First-principles data

monoclinic LaInZnSe$_3$ (lanthanum indium zinc selenide) (space group P2$_1$/m, no. 11) / GGA-PBEsol / E$_f$: -1.04 eV atom⁻¹
(001)-oriented orthorhombic Ti-Nb-Sn compound Ti$_2$NbSn surface (space group Cmcm, no. 63), 7.1 Å film / r²SCAN / work function φ: 4.30 eV
tetragonal La-Cu-In compound La$_2$CuIn$_7$ (space group P4mm, no. 99), neutral vacant In site (site 2 of 5), 30-atom cell / HSE12s / density of states within about 0.4 eV of the Fermi energy: 0.311 states/eV per atom
tetragonal La-Au-Cu-Ga compound La$_2$Au$_4$CuGa$_3$ (space group P$\bar{4}$m2, no. 115), substitutional Pd impurity at the Au site (site 3 of 3), 25% Pd / rSCAN / density of states within about 0.4 eV of the Fermi energy: 0.548 states/eV per atom
orthorhombic Au-Sn compound Au$_3$Sn (space group Cmcm, no. 63) / r²SCAN+SOC / density of states within about 0.4 eV of the Fermi energy: 0.385 states/eV per atom
PtPdS4 (space group P21/c), neutral S vacancy (next to 2 Pt and 1 S), 24-atom cell, from the pure elements / SCAN+rVV10 (remark: doubtful: it includes the strain energy of another functional's geometry) / ΔE$_f$: 3.29 eV
tetragonal Pt-Cu-Al compound Pt$_3$Cu$_2$Al$_{10}$ (space group I4/mmm, no. 139), neutral vacant Al site (next to 6 Al, 2 Cu and 2 Pt), 30-atom cell, from the pure elements / HSE (remark: doubtful: it includes the strain energy of another functional's geometry) / ΔE$_f$: 2.36 eV
Mg-Pd-Au compound Mg$_4$PdAu$_2$, (0001) film, about 15 Å thick (on the ordered crystal's own axes), with Ag for the outermost Mg / HSE / work function φ: 3.89 eV
(010)-oriented orthorhombic Cr-Fe compound Cr$_5$Fe$_3$ surface (space group Cmmm, no. 65), 5.9 Å film / r²SCAN (remark: doubtful) / magnetic moment per atom: 1.22 μ_B/atom
tetragonal GeSiTa$_2$V$_2$ (space group P4mm, no. 99), substitutional Zr impurity at the Ta site (next to 4 Ge and 1 Si), 1 in 8 / r²SCAN / lattice constant a: 3.572 Å / c-axis lattice parameter: 7.059 Å / ⟨d⟩ from the doped site to its 5 NNs: 2.673 Å / ΔV$_{atom}$/V$_{atom}$: 1.245 %
CdHgAsBr (space group Pmma), sheet, 1 layer / LDA / E$_{vac}$ − E$_{VBM}$: 5.63 eV
tetragonal In$_8$Se (indium selenide) (space group I4/mmm, no. 139) / r²SCAN+SOC (remark: doubtful: it includes the strain energy of another functional's geometry) / E$_f$: -0.05 eV atom⁻¹
MnFe3Ni2 (space group P4mm) / BEEF-vdW / calculated bandgap: 0.00 eV
(110)-oriented cubic Ba-Mg compound BaMg$_3$ surface (space group Fm$\bar{3}$m, no. 225), 22.0 Å film / r²SCAN / work function φ: 2.55 eV
hexagonal C$_2$PSnTi$_4$ (space group P$\bar{6}$m2, no. 187) / HSE / calculated bandgap: 0.00 eV
(100)-oriented tetragonal Ba$_4$ClSbTe$_2$ surface (space group I4/mmm, no. 139), 10.3 Å film / HSE / calculated bandgap: 1.29 eV